First-principles data

cubic Hf-Ni-Cu-Al compound HfNiCuAl (F-43m, no. 216); MACE-MPA-0 (machine-learned potential); shear modulus (VRH average) 49.43 GPa; Hill-averaged Young's modulus 133.7 GPa; elastic modulus C11 187.7 GPa; elastic modulus C12 132.1 GPa; elastic modulus C44 72.65 GPa; Hill-averaged Poisson ratio 0.352
tetragonal Ca-Hf-Ti-Pt compound CaHfTiPt2 (I-4m2, no. 119); PET-OMAD-S (machine-learned potential); shear modulus (VRH average) 27.90 GPa; Hill-averaged Young's modulus 77.52 GPa; elastic modulus C11 153.2 GPa; elastic modulus C12 94.50 GPa; elastic modulus C13 101.7 GPa; elastic modulus C33 147.2 GPa
monoclinic Ba2ZnAsSb (P21/m, no. 11); MACE-MPA-0 (machine-learned potential); shear modulus (VRH average) 14.21 GPa; Hill-averaged Young's modulus 36.39 GPa; Hill-averaged Poisson ratio 0.280; longitudinal wave speed cL in a polycrystal 3.062 km/s; aggregate shear-wave velocity VS 1.692 km/s; Debye temperature (elastic) 170.1 K
half-Heusler lithium zinc arsenide (F-43m, no. 216); PET-OMat-S+D3(BJ) (machine-learned potential); shear modulus (VRH average) 49.54 GPa; Hill-averaged Young's modulus 115.1 GPa; elastic modulus C11 112.8 GPa; elastic modulus C12 28.70 GPa; elastic modulus C44 55.26 GPa; Hill-averaged Poisson ratio 0.162